La7Pt28Al20Sn [R-3, rhombohedral]
functional: r2SCAN-L
density of states within about 0.4 eV of the Fermi energy: 0.298 states/eV per atom